[rVV10] PtTiNb2S8 [P3m1], Zr substituting for Nb (site 2 of 2), 1 in 8: substitutional energy = -1.4 eV